First-principles data

DFT-PBEsol predicts that AgMgPdZr (#216) has an E_f of -0.41 eV/atom.